Simulation summary

crystal  system  method  remark  s-projected atomic spin population (PAW sphere) [electrons]  p-electron spin moment of the atom within its PAW sphere [electrons]  d-projected spin population within the atomic PAW sphere [electrons]
low-density a-InGaZnO$_{4}$ model with ρ = 5.53 g·cm⁻³  In atom (neighbours O at 2.13, 2.16, 2.18, 2.20, 2.24 and 2.42 Å; nearest metal Zn at 3.27 Å; 3.95 Å from the defect) at an O vacancy holding one H (charge 0; as H on metal; the missing O was bonded to 2 In and 1 Ga; nearest metals Ga at 1.7 Å, In at 2.6 Å, Ga at 2.9 Å, Zn at 3.2 Å and Ga at 3.5 Å)  r2SCAN meta-GGA  a learned potential made the glass; it may ionize in a larger cell; this form is never the stable one in HSE06  0.005  0.001  0.000